Simulation summary

- orthorhombic ordered MnAs0.25P0.75 [Pmm2]: r2SCAN states at the Fermi level 0.44 per eV per atom